Cl4CuO2Rb2 (I4/mmm) was studied in HSE06, where its highest Cu on-site moment magnitude within atom-centered spheres equals 0.63 μ_B and its highest O on-site moment magnitude within atom-centered spheres equals 0.56 μ_B.

Within r²SCAN, a CrSi contact to 6H-SiC(0001) is found to have an interfacial energy γ of 1.99 J/m2.

GaNbO4 (Pnc2) was studied in r²SCAN, where its √⟨u²⟩ per Cartesian component for Ga at 0 K equals 0.038 Å, its √⟨u²⟩ per Cartesian component for Nb at 0 K equals 0.032 Å and its √⟨u²⟩ per Cartesian component for O at 0 K equals 0.053 Å.

Within r²SCAN, Co2Pt (Cmcm) is found to have a principal component of the electric field gradient at the platinum site of 4.10 ×10²¹ V/m² and an asymmetry parameter of the electric field gradient at Pt of 0.50.

Within r²SCAN+SOC, Ca4N4Ti (P-1) is found to have an intrinsic conductivity normalised by the relaxation time τ at 900 K of 4.9e-05 ×10¹⁸ per Ω m s.

Within r²SCAN, the 193Ir Mössbauer spectrum of BaSr6Ir (C2/c) is found to have a QS(Ir) of -0.49 mm/s, a principal component of the electric field gradient at the iridium site of -2.91 ×10²¹ V/m² and an asymmetry parameter of the electric field gradient at Ir of 0.72.

A Sb-on-As antisite in AsO5Sb (P2_12_12_1) (in the growth limit that most favours this defect) was studied in r²SCAN with HSE06 band edges, where its defect formation enthalpy with the Fermi energy at midgap equals 0.95 eV.

A W vacancy in Ba3O9W2 (R-3c) (in the growth limit that most favours this defect) was studied in r²SCAN with HSE06 band edges, where its defect formation energy of the -2 charge state for EF at the valence band edge equals 10.08 eV, its defect formation energy of the -3 charge state for EF at the valence band edge equals 13.27 eV, its defect formation energy of the -4 charge state for EF at the valence band edge equals 16.67 eV, its defect formation energy of the -5 charge state for EF at the valence band edge equals 20.32 eV and its defect formation energy of the -6 charge state for EF at the valence band edge equals 23.70 eV.

AsLaO3 (P2_1/m) was studied in r²SCAN, where its electron polaron mass equals 2.4 m0.

Within r²SCAN+rVV10, HgSn4Br8 (C2/m) is found to have a principal component of the electric field gradient at the mercury site of -3.12 ×10²¹ V/m², an asymmetry parameter of the electric field gradient at Hg of 0.71, a magnitude of CQ(Hg) of 29.2 MHz and a frequency of the uppermost Hg NQR line of 15.8 MHz.

Within r²SCAN+rVV10, Sb(0001) on a Sr-ended SrVO3(001) substrate is found to have an interface distance d_int of 3.29 Å.

Ti5Fe4Pt (P4/mmm) was studied in r²SCAN, where its spin wave (SW) bandwidth WSW equals 622 meV.

AgBa6Pd (P-31c) was studied in r²SCAN, where its magnitude of CQ(Pd) equals 4.84 MHz, its frequency of the uppermost Pd NQR line equals 1.45 MHz, its principal component of the electric field gradient at the silver site equals 0.88 ×10²¹ V/m² and its asymmetry parameter of the electric field gradient at Ag equals 0.00.

Within r²SCAN with HSE06 band edges, interstitial Zn in ordered Cd0.75Zn0.25O (Pmn2_1) (in the growth limit that most favours this defect) (remark: further charges may be stable) is found to have a defect formation energy of the 0 charge state for EF at the valence band edge of 0.35 eV.

Within r²SCAN, In4IrLa (Pmma) is found to have a magnitude of CQ(Ir) of 138 MHz and a frequency of the uppermost Ir NQR line of 69.8 MHz.

The 197Au Mössbauer effect in Au2Mg4Zn (R-3m) was studied in r²SCAN, where its QS(Au) equals -0.06 mm/s, its principal component of the electric field gradient at the gold site equals -0.54 ×10²¹ V/m² and its asymmetry parameter of the electric field gradient at Au equals 0.00.